1. amorphous Ga2O3, O atom (bonded to 3 Ga; 3.04 Å from the defect) at an O vacancy (charge +2; the missing O was bonded to 3 Ga; nearest metals Ga at 2.1 Å, Ga at 2.2 Å, Ga at 3.0 Å, Ga at 3.1 Å and Ga at 3.3 Å): DFT-r2SCAN (remark: such values missed their lab check; a learned potential made the glass) quadrupole coupling C_Q of ¹⁷O 3.84 MHz, field-gradient asymmetry η 0.60
2. Co(CH3NC(CH3)NCH2)(Me-amd) adsorbed on Co/Si-terminated CoSi2(110), Me-amd: N,N'-dimethylacetamidinate: optB88-vdW//rev-vdW-DF2 (remark: the same calculation in rev-vdW-DF2 missed its lab check) formation energy (against Co(s), CH4(g), NH3(g) and H2(g)) 6.84 eV
3. reaction in water of the H₂F₃⁻ anion with the silicon nitride model compound Si(NH₂)F₂-NHSiH₃ to break the Si–N bond, associative pathway, 3 additional explicit waters, etchant concentration 1 mol/L: ωB97M-V/SMD//B3LYP-D4 (remark: this method missed its lab check; another path, with a much lower barrier, may be taken instead; ωB97M-V's Si-N barriers are far below those from measured etch rates) Gibbs energy barrier at 25 °C (largest rise from the reactants or any minimum reached first) 34.2 kJ/mol, log10 of the Eyring rate per bond in s⁻¹ (25 °C, 1 mol/L of etchant) 6.8, log10 of the second-order Eyring rate constant per bond in L mol⁻¹ s⁻¹ (25 °C, dilute limit) 6.8
4. fluorinated monoclinic HfO2(001), with 7.6 bridging F per nm², F atom (in C4F5; bonded to C; one of 4 alike) of reacted hexafluorobutadiene (split into C4F5 (on Hf and O) and F (on Hf)), coverage 0.95 per nm²: PBEsol ΔSCF on r2SCAN+rVV10 geometries (remark: not checked against measurements; one of several forms of this termination; the surface is metastable, as it has a lower form; other products may be lower) core-level F 1s binding-energy shift (relative to F bonded to C in gaseous C4F6, F-C 1.31 Å) -0.87 eV
5. the gas-phase protolysis Mo(NH2)2Cl2 + NH3 → Mo(NH2)3Cl + HCl: PBE0-D3(BJ)//ωB97X-D3(BJ) (remark: the same calculation in ωB97M-V missed its lab check on transition metals' reaction enthalpies) reaction enthalpy at 298 K 76.2 kJ/mol
6. wurtzite ZnO (P63mc), Al on Zn's site next to Sn on Zn's site, charge +1, Cs symmetry, local vibrational mode: the 3rd highest of 7: DFT-r2SCAN (remark: the structure may be metastable in r2SCAN) share of the mode's kinetic energy (on the defect's Al) 0.37, share of the mode's kinetic energy (on an O 1.79 Å from the defect's Al) 0.28, share of the mode's kinetic energy (on an O 1.78 Å from the defect's Al, the higher in share of 2 such) 0.14, share of the mode's kinetic energy (on an O 1.78 Å from the defect's Al, the lower in share of 2 such) 0.11, share of the mode's kinetic energy (on an O 1.76 Å from the defect's Al) 0.05, angle of the motion from the c axis (for the defect's Al) 68 degrees
7. GaN(10-10) terminated by one NH₂ per top Ga and one H per top N, after NH₂→F substitution of 1.0 per nm², periodic surface cell, 0.99 nm² in area: r2SCAN+rVV10 mean Bader charge (added F bonded to 1 Ga) -0.78 e, mean F-Ga bond length (added F bonded to 1 Ga) 1.809 Å
8. NiCl₂* dissociation to NiCl* and Cl* on the Ni/Si-terminated NiSi(111) surface at a preadsorbed N(CH₃)₂ coverage of 3.5 nm⁻², slab area 1.16 × 10⁻¹⁴ cm² per cell: RPBE//rev-vdW-DF2 (remark: the layer rearranges into a higher form than its reference, and a lower one may exist; it may split as it lands) activation barrier from the adsorbed reactant 0.35 eV
9. the product complex of the gas-phase ligand exchange Al(CH3)2Cl + SiH2I2 → Al(CH3)2I + SiH2ClI, singlet: PBE0-D3(BJ)//ωB97X-D3(BJ) (remark: not checked against measurements) enthalpy at 298 K relative to the separated reactants -34.7 kJ/mol
10. Rh(C2H4)2(acac) adsorbed on Rh(100), acac: acetylacetonate: r2SCAN+rVV10//rev-vdW-DF2 (remark: the same calculation in rev-vdW-DF2 missed its lab check on binding energies) harmonic free energy of adsorption at 10 Pa (200 °C) -2.26 eV, harmonic free energy of adsorption at 10 Pa (300 °C) -1.93 eV, harmonic free energy of adsorption at 10 Pa (400 °C) -1.60 eV
11. amorphous Si3N4 with 4.3 F and 4.3 NH per nm², etch step (*N)2(*NH)SiF + HF(g) + NH3(g) → (*N)2SiF2···*NH2 + NH3(g) (HF adding across the Si-N back bond (to *NH), with NH3 as the proton's relay), at the Si that starts bonded to F at 1.59, N at 1.69, N at 1.80 and N at 1.84 Å, 1.16 nm² cell: r2SCAN+rVV10 (remark: one patch of a glass that a learned potential made; one site of one small amorphous model; the surface is metastable, as it has a lower form) zero-point correction to the co-adsorption energy of both molecules before reaction 0.17 eV
12. Ge on Hf's site near the interface of monoclinic HfO2(001) on amorphous SiO2, m-HfO₂, 0.5 Å from interface 2, 7×O coordination: TASK (remark: one site in one model; a metastable level in HSE06; the same calculation in HSE06 missed its lab check) transition level above valence band of monoclinic HfO2 (0/-1) 4.39 eV, transition level above valence band of monoclinic HfO2 (-1/-2) 3.64 eV
13. 4H-silicon carbide (P6₃mc, No. 186), C on the Si site paired with substitutional Mg on the Si site, kk configuration on Si sites, total magnetic moment 1 μ_B for q = -1 and 0 μ_B for q = -2: HISS (remark: such barriers missed their lab check, and real ones can be far lower) classical capture barrier from the configuration-coordinate curves (electron capture at charge -1) 0.77 eV, Marcus capture barrier (electron capture at charge -1) 0.85 eV, Marcus capture barrier (hole capture at charge -2) 0.90 eV
14. amorphous oxide of In and Zn in the atomic ratio 1:3, O atom (neighbours Zn at 1.96 Å (which has 4 O), Zn at 1.97 Å (3 O), Zn at 2.06 Å (5 O), In at 2.18 Å (4 O); 2.49 Å from the defect) at an O vacancy holding one H (charge -1; as H on metal; the missing O was bonded to 1 In and 3 Zn; nearest metals In at 1.7 Å, Zn at 1.9 Å, Zn at 2.0 Å, Zn at 2.2 Å and Zn at 3.1 Å): LAK ΔSCF on r2SCAN geometries (remark: not checked against measurements; a learned potential made the glass; it may ionize in a larger cell; metals trap two of the electrons, and in HSE06 such forms are almost never as stable as charge +1; without the cell's charged background, about 0.2 eV higher per unit of positive charge) core-level O 1s binding-energy shift (relative to its element's mean in the defect-free film) -0.38 eV
15. the reaction SiF3CH3* → CH3* + SiF3* on Mo/Si-terminated tetragonal MoSi2(110): harmonic transition-state theory on r2SCAN+rVV10//rev-vdW-DF2 (remark: the same calculation in rev-vdW-DF2 missed its lab check on barriers; DFT didn't follow the whole path) log10 of the forward rate constant in s⁻¹ (200 °C) 1.9, log10 of the forward rate constant in s⁻¹ (300 °C) 3.5, log10 of the forward rate constant in s⁻¹ (400 °C) 4.6, log10 of the backward rate constant in s⁻¹ (300 °C, per site at unit coverages) 3.4, log10 of the reaction probability per collision from the gas (300 °C) -8.2
16. Aurivillius-phase SBT (Cmc2₁, No. 36), substitutional C on the Ta site: r2SCAN with HSE06 band edges (remark: the host's gap is unsure; the carriers probably lie mostly on the host's atoms; this method missed its lab check) transition level above valence band (+3/-1) 1.14 eV, transition level below conduction band (+3/-1) 2.63 eV
17. NO* on Si/Ti-terminated Ti₅Si₃(0001): rev-vdW-DF2 (remark: this method missed its lab check on binding energies; the program warned about an electronic state) harmonic free energy of adsorption at 10 Pa (200 °C) -3.51 eV, harmonic free energy of adsorption at 10 Pa (300 °C) -3.25 eV, harmonic free energy of adsorption at 10 Pa (400 °C) -3.00 eV
18. amorphous In-Ga-Zn oxide (In:Ga:Zn = 2:1:2), O atom (bonded to 3 In and 1 Zn at 2.10 to 2.22 Å), defect-free, quenched sample 5: LAK on r2SCAN geometries (remark: such values missed their lab check; a learned potential made the glass) quadrupole coupling C_Q of ¹⁷O -2.35 MHz
19. the first intermediate in the aqueous cleavage of the Ge-Ge bond of GeH(GeH3)(OH)-GeH3 (a cluster model of germanium) by HF with H3O⁺, 3 further explicit waters, etchant at 1 mol/L, its parts already together, associative path; at this point: adduct: ωB97M-V/SMD//B3LYP-D4 Ge-Ge Wiberg bond order (bond to the leaving group) 0.97, intrinsic atomic orbital charge on the central Ge 0.58 e, intrinsic atomic orbital charge on the leaving Ge 0.27 e, Ge-F Wiberg bond order (new bond) 0.45
20. the second transition state in the aqueous oxidation of the Si-C bond of SiF3-CH2SiH3 (a cluster model of SiC or SiCO) by peracetic acid, 3 further explicit waters, etchant at 1 mol/L, multistep oxidation; at this point: C-O forms, Si-C breaks and O-O breaks: ωB97M-V/SMD//B3LYP-D4 (remark: probably too high, as this functional overestimates saddles with a long O-O bond) Si-C Wiberg bond order (bond to the leaving group) 0.48, intrinsic atomic orbital charge on the central Si 1.90 e, intrinsic atomic orbital charge on the leaving C -1.00 e
21. HfO₂ on (110) GaAs, As atom (bonded to 3 Ga at 2.42 to 2.46 Å; 0.0 Å from the defect's centre; 0.7 Å into the GaAs from the interface) at an As dangling bond (backed by three Ga) (charge -1; 0.7 Å into the GaAs from the interface) in a stack: HSE06 ΔSCF (remark: atoms' shifts narrowly missed their lab check; one small model of the interface) core-level As 3d binding-energy shift (relative to the mean line inside the GaAs without the defect) -0.77 eV
22. aqueous Hf(OH)₃-OHf(OH)₃ + OH⁻ reaction (Hf–O cleavage, HfO₂ cluster model), 4 extra explicit H2O, [etchant] = 1 M, hydrolysis pathway: ωB97M-V/SMD//B3LYP-D4 (remark: this method missed its lab check; includes the metal's uptake of water; the metal may hold too few waters; forms with a further bridge, which can be much lower, were left out) electronic energy of the reactant complex relative to the separated reactants -236.4 kJ/mol, electronic energy of the transition state relative to the separated reactants (Hf-O breaks) -186.2 kJ/mol, electronic energy of the product complex relative to the separated reactants -209.4 kJ/mol
23. hafnium (Hf) (P6₃/mmc, No. 194), dissolved Ge: RPBE on r2SCAN geometries (remark: the same calculation in r2SCAN missed its lab check on differences between solutes) equilibrium activation energy of diffusion by vacancies, from its most stable site 2.84 eV
24. amorphous phase of In-Ga-Zn-O with 4:1:1 cation stoichiometry, O atom (bonded to 4 In; 3.77 Å from the defect) at interstitial H (charge -1; as a hydroxyl; nearest metals Zn at 2.4 Å, In at 2.6 Å, In at 2.7 Å, In at 3.0 Å and In at 3.3 Å): HSE06 on r2SCAN geometries (remark: such values missed their lab check; a learned potential made the glass; metals trap two of the electrons, and in HSE06 such forms are almost never as stable as charge +1; includes a lasting rearrangement of the glass) quadrupole coupling C_Q of ¹⁷O -1.03 MHz